Simulation summary

compound  symmetry  system  method  mean density of states in a window of roughly ±0.4 eV centred on EF [states/eV per atom]
Nb7Au  No. 123  neutral interstitial B (B(i)), 32-atom supercell  r²SCAN+rVV10  0.812
CoNbGe2  No. 129  -  HISS  0.323